DFT results

* beta-Ga2O3, Be substituting for Ga, tetrahedrally coordinated Ga site, charge state +1: DFT-PBEsol on-site spring constant k_min of beryllium in the most compliant direction 7.1 eV/Å², middle eigenvalue of the on-site force-constant matrix of Be 19.5 eV/Å², on-site force constant of Be along the stiffest direction 20.0 eV/Å²